monoclinic Al2 Au4 Y3 (space group C2/m, monoclinic) by r2SCAN → elastic constant C44 43.1 GPa, elastic constant C55 46.1 GPa, elastic constant C66 46.6 GPa, elastic constant C15 -12.7 GPa, elastic constant C25 -11.8 GPa, elastic constant C35 -16.3 GPa
monoclinic Na2 O7 P2 Pd1 (space group C2/c, monoclinic) by r2SCAN → elastic constant C11 92.4 GPa, elastic constant C12 32.8 GPa, elastic constant C13 26.9 GPa, elastic constant C22 74.8 GPa, elastic constant C23 34.8 GPa, elastic constant C33 101 GPa
tetragonal Ag4 Sc1 (space group I4/m, tetragonal) by r2SCAN → elastic constant C16 -12.3 GPa
trigonal La1 Sb2 Zn2 (space group P-3m1, trigonal) by r2SCAN+rVV10 → elastic constant C11 92.4 GPa, elastic constant C12 48.8 GPa, elastic constant C13 44.8 GPa, elastic constant C33 88.8 GPa, elastic constant C44 32.0 GPa, elastic constant C14 13.9 GPa
monoclinic O12 Ta1 Ti5 (space group C2/m, monoclinic) by r2SCAN+U → elastic constant C11 425 GPa, elastic constant C12 91.2 GPa, elastic constant C13 191 GPa, elastic constant C22 476 GPa, elastic constant C23 106 GPa, elastic constant C33 425 GPa
monoclinic Ca2 Ga1 Nb1 O6 (space group C2/m, monoclinic) by r2SCAN → elastic constant C44 83.9 GPa, elastic constant C55 96.1 GPa, elastic constant C66 79.7 GPa, elastic constant C15 -11.3 GPa, elastic constant C25 -6.1 GPa, elastic constant C35 -20.1 GPa
o'-P2O5 (space group Pnma) by r2SCAN+rVV10 → elastic constant C44 58.9 GPa, elastic constant C55 25.7 GPa, elastic constant C66 39.7 GPa
CaCu2In2 (space group C2/m) by r2SCAN → elastic constant C44 37.2 GPa, elastic constant C55 21.2 GPa, elastic constant C66 17.9 GPa, elastic constant C15 -3.1 GPa, elastic constant C25 6.4 GPa, elastic constant C35 -16.9 GPa
HfS3 (space group P21/m) by r2SCAN+rVV10 → elastic constant C11 120 GPa, elastic constant C12 24.5 GPa, elastic constant C13 11.3 GPa, elastic constant C22 168 GPa, elastic constant C23 19.2 GPa, elastic constant C33 54.4 GPa
monoclinic As4 Ca2 Hf1 Nb1 (space group P2/m, monoclinic) by r2SCAN → elastic constant C44 68.9 GPa, elastic constant C55 69.4 GPa, elastic constant C66 55.6 GPa, elastic constant C15 -24.6 GPa, elastic constant C25 24.8 GPa, elastic constant C35 0.5 GPa
hexagonal P1 Ti1 W1 (space group P-62m, hexagonal) by r2SCAN → elastic constant C11 403 GPa, elastic constant C12 183 GPa, elastic constant C13 147 GPa, elastic constant C33 358 GPa, elastic constant C44 140 GPa
rhombohedral Co1 Ni1 O6 Y2 (space group R-3, rhombohedral) by r2SCAN+U → elastic constant C11 306 GPa, elastic constant C12 169 GPa, elastic constant C13 106 GPa, elastic constant C33 272 GPa, elastic constant C44 54.2 GPa, elastic constant C14 -13.0 GPa
monoclinic Ca1 F9 Fe3 (space group P21/m, monoclinic) by r2SCAN+U → elastic constant C44 22.6 GPa, elastic constant C55 51.0 GPa, elastic constant C66 18.1 GPa, elastic constant C15 -2.9 GPa, elastic constant C25 5.6 GPa, elastic constant C35 11.5 GPa
V7S8 (space group P-1) by r2SCAN → elastic constant C45 -2.4 GPa, elastic constant C46 -1.2 GPa, elastic constant C56 -5.5 GPa
cubic C1 Rh3 Tb1 (space group Pm-3m, cubic) by r2SCAN → elastic constant C11 326 GPa, elastic constant C12 158 GPa, elastic constant C44 79.9 GPa
tetragonal Mn3 P1 (space group I-4, tetragonal) by r2SCAN → elastic constant C11 151 GPa, elastic constant C12 57.4 GPa, elastic constant C13 31.0 GPa, elastic constant C33 158 GPa, elastic constant C44 62.8 GPa, elastic constant C66 79.0 GPa